First-principles data

formula	system	functional	remark	infrared intensity (per cell, field normal to the surface) [km/mol]
clean AlAs(110)	band of the As-H stretch of AsH bonded to Al and C (one mode per cell) at the reacting site after the step AsH2C(CH3)3(g) → AsHC(CH3)3* + H* (at two bonded surface atoms (bare Al and bare As)), supercell cross-section 1.4 nm²	r2SCAN+rVV10	not checked against measurements; the product may have lower forms	2.2